(V_O + F) near the interface of In₀.₅Ga₀.₅As(110) with overlying Al₂O₃, 0.3 Å into the amorphous Al2O3 from interface 1, the upper (110) face of In0.5Ga0.5As against Al2O3 | DFT (r2SCAN) (remark: one site in one model; shallow levels aren't counted) | charge state stable throughout the band gap of In₀.₅Ga₀.₅As 1 e
amorphous In-Ga-Zn oxide (In:Ga:Zn = 5:1:3), O atom (bonded to 2 In and 2 Zn; 3.18 Å from the defect) at an O vacancy (charge 0; the missing O was bonded to 1 In, 1 Ga and 1 Zn; nearest metals Ga at 1.4 Å, Zn at 1.6 Å, In at 2.1 Å, Zn at 3.3 Å and Zn at 3.4 Å) | LAK on r2SCAN geometries (remark: such values missed their lab check; a learned potential made the glass) | ¹⁷O QCC (C_Q) 2.92 MHz
vapor-phase conversion of Ga(CH₃)₃ to Ga(CH₃CH(CH₃)O)(CH₃)₂ by protonolysis with CH₃CH(CH₃)OH (byproduct CH₄) | transition-state theory with Eckart tunneling on PBE0-D3(BJ)//ωB97X-D3(BJ) (remark: the same calculation in ωB97M-V missed its lab check on rates) | common logarithm of the high-pressure limiting rate coefficient in cm³ molecule⁻¹ s⁻¹ at 100 °C -18.4 | common logarithm of the high-pressure limiting rate coefficient in cm³ molecule⁻¹ s⁻¹ at 200 °C -17.8 | common logarithm of the high-pressure limiting rate coefficient in cm³ molecule⁻¹ s⁻¹ at 300 °C -17.3 | common logarithm of the high-pressure limiting rate coefficient in cm³ molecule⁻¹ s⁻¹ at 400 °C -17.0
2×1 Si(001) surface (clean except at the reaction site), band of the C-H stretch of CH bonded to three Si (one mode per cell) at the reacting site before the step Cl* + H* → HCl(g) (at neighbouring atoms of two dimers in one row (Si-Cl and C-H)), 2.4 nm² cell | rev-vdW-DF2 | harm. freq. 2913 1/cm
reaction RuCl₂(CO)₃* → RuCl(CO)₃* + Cl* on Al-terminated RuAl(100) precovered with 5.6 CH₃ per nm², 1.07 nm² cell | harmonic transition-state theory on RPBE//rev-vdW-DF2 (remark: the layer rearranges into a higher form than its reference, and a lower one may exist; any barrier to entering the layer is left out; may be too fast, as any rise to the separated fragments isn't counted) | log10 γ (reaction probability per gas-phase collision with the surface, no blocking by the layer, 300 °C) -10.3
amorphous form of Ga₂O₃, O atom (bonded to 3 Ga; 3.23 Å from the defect) (the lower in coupling of 2 such) at interstitial H (charge -1; as a hydroxyl; nearest metals Ga at 2.4 Å, Ga at 2.6 Å, Ga at 2.6 Å, Ga at 2.7 Å and Ga at 2.8 Å) | HSE06 on r2SCAN geometries (remark: such values missed their lab check; a learned potential made the glass; metals trap two of the electrons; includes a lasting rearrangement of the glass) | ¹⁷O QCC (C_Q) 6.17 MHz
interstitial Si near the interface of SiO2 on Si(001) (model 3), 0.2 Å into the amorphous SiO2 from interface 1, bonded to 2 O + 2 Si at charge +2, bonded to 1 O + 2 Si at charge 0, Fermi level at the VBM of Si, against Si | DFT (r2SCAN) (remark: one site in one model; not checked against measurements) | defect formation energy in charge state +2 3.25 eV | defect formation energy in charge state 0 2.30 eV
a Ga dangling bond (backed by three N) with Si in place of the Ga near the interface of SiO2 on the polar faces of Al0.25Ga0.75N, 0.5 Å into the Al0.25Ga0.75N from interface 1, the metal face, (0001), of Al0.25Ga0.75N against SiO2 | hybrid DFT (HSE06) (remark: one site in one model) | net spin magnetic moment in charge state 0 0.00 μ_B | d(Si–N), shortest bond of the Si atom, q = 0 1.934 Å | IAO atomic charge of Si for the defect in charge state 0 0.72 e
hexagonal lanthanum(III) oxide (P3̄m1), C_La, net spin 1 μB at charge +2 and 0 μB at charge +1 | DD-r2SCAN (remark: the same atoms are lower as another defect; from an extrapolated curve; such barriers missed their lab check, and real ones can be far lower) | Marcus barrier for electron capture in charge state +2 2.46 eV
cubic TaC (tantalum monocarbide) (Fm3̄m), random substitution of tantalum by copper, 2.9 per 100 lattice sites, or 6% of the Ta sites | DFT-PBEsol | typical nearest-neighbour Cu–Cu separation 4.43 Å | typical interatomic distance from copper to the closest tantalum atom 2.91 Å | typical interatomic distance from copper to the closest carbon atom 2.10 Å | typical nearest-neighbour Ta–Ta separation 3.10 Å | typical interatomic distance from tantalum to the closest carbon atom 2.19 Å | typical nearest-neighbour C–C separation 3.11 Å
amorphous In-Ga-Zn-O (In:Ga:Zn = 1:1:2), O atom (neighbours Zn at 1.89 Å (which has 4 O), Zn at 1.96 Å (4 O), In at 2.14 Å (5 O); 2.31 Å from the defect) at an O vacancy (charge +2; the missing O was bonded to 2 In and 2 Zn; nearest metals Zn at 2.3 Å, In at 2.3 Å, In at 2.3 Å, Zn at 2.8 Å and Zn at 3.2 Å), 1 eV broadening, energy scale calibrated to ZnO's measured peak | r2SCAN with a full core hole (remark: such values missed their lab check; a learned potential made the glass) | photon energy at which the O K-edge absorption cross section first reaches 0.25 Mb 531.17 eV | center of gravity of the O K-edge absorption from 528 to 548 eV 538.60 eV | 1st peak energy in O K-XANES (of 4 peaks) 533.0 eV | O K-edge XAS peak position (peak 2 of 4) 535.3 eV | position of the 3rd of 4 oxygen K-edge X-ray absorption peaks 540.1 eV | photon energy of the 4th of 4 absorption maxima at the oxygen K edge 544.2 eV
amorphous In-Ga-Zn-O (In:Ga:Zn = 3:2:1), O atom (neighbours In at 2.15 Å (which has 6 O), In at 2.19 Å (6 O), In at 2.24 Å (6 O), In at 2.56 Å (6 O)), defect-free, quenched sample 3, 1 eV broadening, energy scale calibrated to ZnO's measured peak | LAK with a full core hole on r2SCAN geometries (remark: such values missed their lab check; a learned potential made the glass) | photon energy at which the O K-edge absorption cross section first reaches 0.25 Mb 531.14 eV | center of gravity of the O K-edge absorption from 528 to 548 eV 538.06 eV | 1st peak energy in O K-XANES (of 2 peaks) 533.0 eV | O K-edge XAS peak position (peak 2 of 2) 537.9 eV
amorphous In-Ga-Zn-O (In:Ga:Zn = 3:1:1), In atom (bonded to 5 O at 2.04 to 2.48 Å), defect-free, quenched sample 6 | r2SCAN with semicore states (remark: such values missed their lab check, which had only other elements; a learned potential made the glass) | ¹¹⁵In quadrupolar coupling constant C_Q -378 MHz
2L Al₂Se₃ (α-In₂Se₃ type, fourfold sides inward, AcBbA BcCaB), sites lettered from the bottom, anions in capitals | rev-vdW-DF2 (remark: not checked against measurements) | valence band edge referenced to the upper vacuum level -6.629 eV | conduction-band minimum (CBM) measured from the upper-surface vacuum level -5.102 eV
cubic OsAl intermetallic (Pm3̄m), vacancy-mediated lithium diffusion, on Os's site, paired with a vacancy of Os | optB86b-vdW on r2SCAN geometries (remark: the same calculation in r2SCAN missed its lab check; an upper bound) | extrinsic diffusion activation energy (fixed vacancy concentration) 2.57 eV
the aqueous cleavage of the Ti-N bond of TiF3-NH2 (a cluster model of the oxidised surface of a nitride of Ti) by OH⁻, 3 further explicit waters, etchant at 1 mol/L, hydrolysis | PBE0-D3(BJ)/SMD//B3LYP-D4 (remark: this method missed its lab check; the change with temperature is unreliable; the metal has fewer neighbors than in many solids, so may react far more easily than its film; the metal may hold too few waters; ωB97M-V's barriers on metals are below measured ones) | log10(k_Eyring/s⁻¹) per bond at 80 °C with 1 mol/L etchant 7.8